Crystal; Space group; System; Theory; Remark; Result
Ti2HfSnS8; P-1; -; rev-vdW-DF2; -; "density of states within about 0.4 eV of the Fermi level 0.185 states/eV per atom; energy of mixing from TiSnS4 and TiHfS4 in the C2/m structure 16.26 meV/atom"
MnAsSe; -; (001) slab, ~8 Å thick, indexed on the ordered crystal's axes; DFT (PBEsol); -; "density of states within about 0.2 eV of the Fermi level 0.560 states/eV per atom; spin polarisation near the Fermi level -21.07 %; largest spin moment on one atom 2.446 μB"
SnF3; C2/c; -; DFT (PBEsol); -; "theoretical widest gap near the Fermi level 3.305 eV; theoretical gap between filled and empty levels 3.305 eV"
CaBa2TeO6; Fm-3m; -; HISS+SOC; -; theoretical smallest direct gap 6.370 eV
GaGeSe; R-3m; -; rVV10; -; "elastic constant C44 11.40 GPa; Poisson's ratio (Hill average) 0.264"
MoZr2B6; P6/mmm; (10-10) surface, 18.6-Å-thick slab; DFT (PBEsol); -; surface energy 2.86 J/m2
FeSbTe; P21/c; (001) surface, 5.9 Å film; PET-OMat-S (machine-learned potential); -; surface energy 0.49 J/m2
BiCaBa2O6; R-3; -; hybrid DFT (HSE06); -; density of states within about 0.2 eV of the Fermi level 0.776 states/eV per atom
TiHf2Se6; -; isolated sheet; DFT (r2SCAN); -; electron affinity 5.24 eV
Nb4Ru5Ir; P-1; -; r²SCAN-L; -; density of states within about 0.2 eV of the Fermi level 0.649 states/eV per atom
AlSc2Y; P4mm; -; DFT (r2SCAN); -; "lattice constant a 3.368 Å; lattice constant c 8.588 Å; density 3.508 g/cm³; mean distance to the nearest neighbour 3.082 Å; shortest distance between two atoms 2.963 Å"
Co5Fe2Si; Pbam; -; DFT (PBEsol); -; theoretical band gap 0.00 eV
Ga3In5Te3Se5; P1; neutral Se vacancy (site 1 of 5), simulation box of 32 atoms; r²SCAN+D3(BJ); -; "theoretical widest gap near the Fermi level 0.644 eV; theoretical gap between filled and empty levels 0.644 eV"
majindeite (Mo3Mg2O8); -; Mn substituting for Mg (4-fold site), 1/4 substitution; DFT (PBEsol); doubtful: this method may have relaxed the cell to another structure than the given one; "spin polarisation near the Fermi level 19.49 %; largest spin moment on one atom 3.867 μB"
Fe2Sb3; R-3c; (10-11) surface, 5.2-Å-thick slab; hybrid DFT (HSE06); doubtful: it includes the strain energy of another functional's geometry; surface energy 0.01 J/m2
Cu2Hf; P6/mmm; (11-20) surface, 12.7-Å-thick slab; DFT (r2SCAN); -; theoretical band gap 0.00 eV